First-principles data

| Formula | Case | Functional | Remark | Shortest C–H bond [Å] | Length of the longest carbon–hydrogen bond [Å] | Perpendicular height above the outermost heavy atom of the adsorbate-free substrate [Å] |
|---|---|---|---|---|---|---|
| hydroxyl-covered m-HfO2(-111) with terminal OH at 2.3/nm², bridging OH at 2.3/nm² and H2O at 2.3/nm² | C atom (in C4H12NSi; bonded to 2 H, N and C; C-N 1.48 Å, C-C 1.52 Å) of the adsorbed product of the step O-H* + SiH2(NEt2)2 → O-SiH2(NEt2)* + HNEt2, θ = 0.76 nm⁻² | r²SCAN+rVV10 | the product may have lower forms | 1.09 | 1.10 | 1.7 |